{"formula": "InZrHfMg", "sg": "Pmmm", "case": "2/2 SL", "xc": "HISS", "volume per atom [Å³/atom]": 21.6}